Simulation summary

| formula | case | method | remark | minimum interatomic distance between N of the adsorbed molecule and Hf of the substrate surface [Å] | percentage elongation of the most stretched N-C bond of the adsorbate [%] | sum of the Bader net atomic charges over the adsorbed molecule [e] |
|---|---|---|---|---|---|---|
| amorphous HfO2 film surface with an areal OH density of 6.7/nm² | N,N-dimethylaniline adsorbed, lateral cell area: 1.19 nm² | r2SCAN+rVV10 | one patch of a glass that a learned potential made | 2.76 | 3 | 0.04 |